We ran r2SCAN+rVV10 on NaNiAs (space group #129) and found that its ρ_calc is 4.95 g/cm^3, its decomposition energy (negative if stable) is 14 meV atom⁻¹, its atomisation energy per atom is 3.45 eV atom⁻¹ and its total DOS at the Fermi energy is 0.69 per eV per atom.
We ran r2SCAN+rVV10 on Cs2Zn2BeSe4 (space group #72) and found that its ρ_calc is 5.00 g/cm^3 and its atomisation energy per atom is 3.29 eV atom⁻¹.
We ran r2SCAN+rVV10 on α-SrCN2 and found that its ρ_calc is 3.23 g/cm^3, its decomposition energy (negative if stable) is -395 meV atom⁻¹ and its atomisation energy per atom is 5.83 eV atom⁻¹.
When Rb2AgF5 (space group #22) is calculated with r²SCAN, the ρ_calc is 4.02 g/cm^3 and the atomisation energy per atom is 3.22 eV atom⁻¹.
We ran r2SCAN+rVV10 on NaBeN (space group #62) and found that its ρ_calc is 2.18 g/cm^3, its decomposition energy (negative if stable) is 18 meV atom⁻¹ and its atomisation energy per atom is 4.03 eV atom⁻¹.
When PbMn2O4 (space group #40) is calculated with r2SCAN+U, the ρ_calc is 7.19 g/cm^3 and the decomposition energy (negative if stable) is 64 meV atom⁻¹.
We ran r2SCAN+rVV10 on Cs2HgSnPo4 (space group #5) and found that its ρ_calc is 6.77 g/cm^3, its decomposition energy (negative if stable) is 24 meV atom⁻¹ and its atomisation energy per atom is 2.50 eV atom⁻¹.
We ran r2SCAN+rVV10 on Ba2ThTe4 (space group #65) and found that its ρ_calc is 5.18 g/cm^3, its decomposition energy (negative if stable) is 70 meV atom⁻¹ and its atomisation energy per atom is 4.74 eV atom⁻¹.
We ran r²SCAN on Cu3ScSe3 (space group #148) and found that its ρ_calc is 6.07 g/cm^3, its decomposition energy (negative if stable) is 24 meV atom⁻¹ and its atomisation energy per atom is 4.11 eV atom⁻¹. Measurements on Cu3ScSe3 (trigonal, Cu2Gd2/3Se2 type) find a density of 6.34 g/cm³ (X-ray).
We ran r²SCAN on U2Cr2C3 (space group #12) and found that its ρ_calc is 12.10 g/cm^3, its decomposition energy (negative if stable) is -57 meV atom⁻¹, its atomisation energy per atom is 6.07 eV atom⁻¹ and its total DOS at the Fermi energy is 0.70 per eV per atom.
We ran r2SCAN+rVV10 on BiAs2Te3I3 (space group #146) and found that its ρ_calc is 6.02 g/cm^3, its decomposition energy (negative if stable) is 11 meV atom⁻¹ and its atomisation energy per atom is 2.50 eV atom⁻¹.
We ran r2SCAN+rVV10 on Rb3Zr2Cl9 (space group P63/mmc) and found that its ρ_calc is 3.21 g/cm^3, its decomposition energy (negative if stable) is 14 meV atom⁻¹ and its atomisation energy per atom is 4.13 eV atom⁻¹.
When Ga2Hf5O13 (space group #8) (no spin) is calculated with GGA-PBE, the ρ_calc is 7.48 g/cm^3 and the atomisation energy per atom is 6.88 eV atom⁻¹.
We ran r²SCAN on FeOsCl8 (space group #15) and found that its ρ_calc is 3.45 g/cm^3, its decomposition energy (negative if stable) is -4 meV atom⁻¹ and its atomisation energy per atom is 3.13 eV atom⁻¹.
When double perovskite Ba2YRuO6 is calculated with HSE, the ρ_calc is 6.46 g/cm^3.
We ran r²SCAN on ZnW2O6 (space group #136) and found that its ρ_calc is 8.93 g/cm^3, its decomposition energy (negative if stable) is 34 meV atom⁻¹ and its atomisation energy per atom is 5.92 eV atom⁻¹.